Within PBE, MgZn5S6 in Pmm2 is found to have a directionally averaged hole effective mass (harmonic mean) of 0.398 m_e.
Within SCAN, monoclinic In5Al3N8 in C2/m ((010) in-plane biaxial strain of +0.5%) is found to have a directionally averaged hole effective mass (harmonic mean) of 0.689 m_e.
Cd4Zn2S3Se3 in P3m1 was studied in PBEsol, where its directionally averaged hole effective mass (harmonic mean) equals 0.273 m_e.
Within LDA, trigonal In3GaSe2S2 in P3m1 is found to have a directionally averaged hole effective mass (harmonic mean) of 0.141 m_e.